First-principles data

DD-PBE0 on HSE06 geometries gives the (H_i + H_i) complex in θ-aluminum oxide in C2/m, no. 12 (charge -1, spin 1/2, about C1 symmetry, nucleus: O with 3 Al at 1.76 to 1.86 Å, 2.34 Å from the atom with the most spin) (remark: this charge is never the stable one) an isotropic hyperfine parameter a for ¹⁷O of -31.8 MHz, a ¹⁷O anisotropic HFCC A_aniso (A∥ = A_iso + 2A_aniso) of -7.17 MHz, an electric quadrupole interaction constant eQV_zz/h of O-17 of 3.80 MHz and a ∫(ρ↑ − ρ↓) dV over the atom's Voronoi cell of 0.040 electrons. DFT-HSE06 predicts that the (W_Hf + N_O) complex in ordered Hf0.5Zr0.5O2 in Pc, no. 7 (polar orthorhombic phase, Hf and Zr in alternate (001) planes, charge 0, spin 1/2, on the O site with 2 Hf and 1 Zr at a mean 2.11 Å, about C1 symmetry, nucleus: O with 1 Hf at 2.02 Å and 2 Zr at 2.03 to 2.14 Å, 2.77 Å from the atom with the most spin) has an isotropic hyperfine parameter a for ¹⁷O of -21.1 MHz, a ¹⁷O anisotropic HFCC A_aniso (A∥ = A_iso + 2A_aniso) of -2.45 MHz, a ∫(ρ↑ − ρ↓) dV over the atom's Voronoi cell of 0.025 electrons, a N_s↑ − N_s↓ in the atom's PAW sphere of 0.002 electrons and a p-orbital spin population in the atom's PAW sphere of 0.010 electrons.